crystal & space group & method & result & lab value \\
\hline
CaYH₄ & P4/mmm, #123 & r2SCAN & density ρ 2.99 g/cm^3; energy relative to competing phases 34 meV/atom; crystal binding energy relative to isolated atoms 3.29 eV/atom; DOS at the Fermi level 0.25 per eV per atom & - \\
RbGaF4 & P4/mbm & r²SCAN+rVV10 & density ρ 4.44 g/cm^3; energy relative to competing phases -13 meV/atom; crystal binding energy relative to isolated atoms 4.30 eV/atom & - \\
AgAlTe₂ & P4̄m2, #115 & r2SCAN & density ρ 5.27 g/cm^3; energy relative to competing phases 30 meV/atom; crystal binding energy relative to isolated atoms 3.16 eV/atom & - \\
CsSrAs & P6̄2m, #189 & r²SCAN+rVV10 & density ρ 4.38 g/cm^3; energy relative to competing phases 179 meV/atom; crystal binding energy relative to isolated atoms 2.77 eV/atom & - \\
CaRu₂ & Fd3̄m, #227 & r2SCAN & density ρ 7.49 g/cm^3; energy relative to competing phases 99 meV/atom; crystal binding energy relative to isolated atoms 4.79 eV/atom; DOS at the Fermi level 0.86 per eV per atom & - \\
La₅DyAl₂ & P2₁/m, #11 & r2SCAN & density ρ 6.22 g/cm^3; energy relative to competing phases 12 meV/atom; DOS at the Fermi level 0.83 per eV per atom & - \\
LaCo2H6 & Cmmm & r2SCAN & density ρ 5.66 g/cm^3; energy relative to competing phases 53 meV/atom; crystal binding energy relative to isolated atoms 3.41 eV/atom & - \\
CuI & P-3m1 & r²SCAN+rVV10 & density ρ 6.04 g/cm^3; energy relative to competing phases 14 meV/atom; crystal binding energy relative to isolated atoms 2.97 eV/atom & CuI (F-43m): cohesive energy 2.65 eV per atom; CuI (marshite, F-43m): density 5.63 g/cm³ \\
RbKPdTe2 & Imm2 & r²SCAN+rVV10 & density ρ 4.84 g/cm^3; energy relative to competing phases 4 meV/atom; crystal binding energy relative to isolated atoms 3.17 eV/atom & - \\
SrPtSi & I4₁md, #109 & r2SCAN & density ρ 7.59 g/cm^3; crystal binding energy relative to isolated atoms 5.02 eV/atom; DOS at the Fermi level 0.397 per eV per atom & - \\
GaMo₃Te₃ & P6₃/m, #176 & r²SCAN+rVV10 & density ρ 7.30 g/cm^3; energy relative to competing phases 83 meV/atom; crystal binding energy relative to isolated atoms 4.29 eV/atom & - \\
NaSr₂Rh & R3̄m, #166 & r2SCAN & density ρ 3.16 g/cm^3; crystal binding energy relative to isolated atoms 2.57 eV/atom; DOS at the Fermi level 0.362 per eV per atom & - \\